Computed values

With ωB97M-V//ωB97X-D3(BJ), we obtain for gaseous GeEtCl (name: chloro(ethyl)germanium) a change in the cation's energy on relaxing from the neutral's geometry of -0.37 eV and a change in the anion's energy on relaxing from the neutral's geometry of -0.21 eV.
With HSE06-D3(BJ)//r2SCAN+rVV10, we obtain for the reaction C6H5O* + H* → phenol at a full inhibitor layer of phenol (bound by phenol + OH* → C6H5O* + H2O; 3.6 per nm²) on amorphous Al2O3 with 7.2 OH per nm² (1.11 nm² cell) (remark: r2SCAN+rVV10 missed its lab check on layers' densities and losses; one patch of a glass that a learned potential made; the slab has a lower form) an activation barrier of 0.59 eV, a reaction energy (to the adsorbed products) of 0.39 eV, a reaction energy (to the separated products) of 1.29 eV and a desorption energy of the gaseous product of 0.90 eV.
With PBEsol, we obtain for the Σ89 (994)[1-10] symmetric tilt grain boundary in bcc Mo (remark: the same calculation in r2SCAN missed its lab check) a grain boundary energy of 2.222 J/m².
Calculations on an In atom (bonded to 5 O; 3.10 Å from the defect) at interstitial H (charge -1; as H on metal; nearest metals In at 1.8 Å, Ga at 2.8 Å, In at 3.1 Å, In at 3.1 Å and Zn at 3.2 Å) in amorphous InGaZnO₄ with a low mass density of 4.75 g cm⁻³ with LAK on r2SCAN geometries (remark: such values missed their lab check, which had only other elements; a learned potential made the glass; usually not the lowest form at this charge) yield a quadrupole coupling C_Q of ¹¹⁵In of 274 MHz.
With PBE0-D3(BJ)//ωB97X-D3(BJ), we obtain for gaseous PdH (name: palladium monohydride) (remark: not checked against measurements) a vertical ionization energy of 8.77 eV, an adiabatic ionization energy of 8.74 eV, a vertical electron affinity of 1.12 eV, an adiabatic electron affinity of 1.13 eV and an anion vertical detachment energy of 1.12 eV.
With HSE06-D3(BJ)//r2SCAN+rVV10 with a ωB97M-V cluster correction, we obtain for the reaction SiH2(g) → SiH2* (addition to dangling bonds; the Si atom bridges the two sites) at two bonded surface atoms (bare Ge and bare Ge) on H-covered Ge(110) surface, apart from the reacting sites (1.36 nm² cell) (remark: not checked against measurements; a structure isn't fully relaxed) a reaction energy (from the separated reactants to the product) of -2.54 eV.
With r2SCAN-D4//PBE0-D3(BJ), we obtain for the gas-phase reaction GaMe2Cl + H2O → GaMeCl(OH) + CH4 (remark: not checked against measurements) a reaction enthalpy at 298 K of -75.7 kJ/mol.
With optB88-vdW//r2SCAN+rVV10, we obtain for the reaction Ru(tmm)(CO)3 → Ru(tmm)(CO)2* + CO* (Ru(tmm)(CO)3 = tricarbonyl(trimethylenemethane)ruthenium) at a full inhibitor layer of diethyl sulfide (bound by Et2S → C4H9S* + ½ H2; 2.7 per nm²), less one molecule per cell, on bare Cu(111) (1.48 nm² cell) (remark: not checked against measurements; the inhibitors move aside, over an unknown barrier) a transition-state energy (relative to the separated reactants) of 0.16 eV, an activation barrier (from the adsorbed state) of 0.43 eV, a shift of the transition-state energy by the inhibitor (inhibited less uninhibited surface, each at its best site) of 0.20 eV and a reaction energy (from the separated reactants to the adsorbed products) of -0.64 eV.
Calculations on P at the B position (P_B) in cubic BN with r2SCAN with HSE06 band edges (remark: a further charge may be stable) yield a highest stable charge of 2 e and a lowest stable charge of 0.00 e.
With rev-vdW-DF2, we obtain for O absorbed interstitially just beneath the Al₃Sc(111) surface with Al/Sc termination (the most weakly bound atom of an adsorbed layer of 4.6 O atoms/nm² (4 per cell), with the others left on the surface, most stable site up to 2.15 Å deep) a largest displacement of a host atom (in the cell, from all its O atoms together) of 0.32 Å and a strain energy of the host lattice (in the cell, from all its O atoms together) of 0.70 eV.
With HSE06, we obtain for interstitial O near the interface of amorphous HfO2 on amorphous InGaZn4O7 (2.8 Å into the amorphous InGaZn4O7 from interface 1, bonded to 1 In + 1 O + 1 Zn at charge +1, bonded to 1 Ga + 3 Zn at charge -2) (remark: one site in one model; the defect moves or rebonds away from this site; its depth differs with its charge; this method missed its lab check) an isotropic O-17 hyperfine coupling of the atom with the most spin (charge state -1) of -47.1 MHz.
Calculations on the gas-phase abstraction YCl3 + SiH3 → YCl2 + SiH3Cl with ωB97M-V on a saddle from the learned potential OrbMol-v2 (remark: not checked against measurements; DFT didn't confirm this saddle) yield a transition-state electronic energy relative to the separated reactants (doublet path) of 3.7 kJ/mol.